Calculated properties

r2SCAN gives Ag segregated to the (21-31) twin boundary in hexagonal close-packed Ru (solute coverage 1.07 atoms/nm²) (remark: this method missed its lab check) a min. E$_{seg}$, E(most stable segregation site) − E(most stable site in bulk Ru) of -0.95 eV.